Simulation summary

Compound & Symmetry & Method & E$_{g}$^dir − E$_{g}$ (DD-r2SCANH) [eV] \\
\hline
Ga$_{2}$GeTe & I-42d & DD-r²SCANH with spin-orbit coupling & 0.00 \\